Calculated properties

[PBEsol] Co₅Pd [P4/mmm, no. 123], copper on the cobalt site (Cu_Co) (site 3 of 3), dopant: Cu, 20%: density of states N(E) averaged over approximately EF ± 0.4 eV = 0.933 states/eV per atom, spin polarisation in the vicinity of the Fermi level = -61.15 %, M_tot per cell = 6.937 μ_B, largest local magnetic moment (spin contribution) = 1.790 μ_B
[r²SCAN+SOC] B₃NbSc [Cmcm, no. 63], neutral boron self-interstitial (Bᵢ), 50 atoms per supercell: density of states N(E) averaged over approximately EF ± 0.4 eV = 0.266 states/eV per atom
[HSEsol] CuHf₄Si [P4/mcc, no. 124], niobium on the hafnium site (Nb_Hf), 1-in-16 replacement: density of states N(E) averaged over approximately EF ± 0.4 eV = 0.686 states/eV per atom
[PBEsol] HgYb [Pm-3m, no. 221], titanium on the ytterbium site (Ti_Yb), 1-in-16 replacement (remark: doubtful: the average over energy may be far from the value at the Fermi level itself, and can even change the other way): density of states N(E) averaged over approximately EF ± 0.4 eV = 5.100 states/eV per atom